{"formula": "gaseous Sn(iPr)(NMe2)3⁺", "case": "doublet, cation of: tris(dimethylamido)(isopropyl)tin", "xc": "ωB97X-D3(BJ)", "max. bond angle N-Sn-N [degrees]": 110}